{"compound": "InKSe2", "space_group": "I-42d", "method": "DFT (PBEsol)", "ρ [g/cm³]": 4.079, "average distance from each atom to its closest neighbor [Å]": 2.746, "lattice constant a [Å]": 7.505, "lattice constant c [Å]": 9.016, "mean distance d_avg of the 4 nearest atoms from the K site [Å]": 3.235}